[HSE06 (on a learned potential's structures, which DFT didn't relax again where its forces were small, with any size correction from that potential's own relaxations, and in HSE06's lattice)] Mg7Mn8O21Sc4 [C2/m, No. 12], ion: Cu, by: interstitial, directions: 1: HSE06 diffusion barrier for interstitial copper along the most favourable path = 3.33 eV
[a search for hops corrected in HSE06 (with a learned potential, which alone relaxed some or all structures)] Ni3O6Te [R3, No. 146], ion: Cu, by: interstitial, directions: 1: HSE06 diffusion barrier for interstitial copper along the most favourable path = 1.50 eV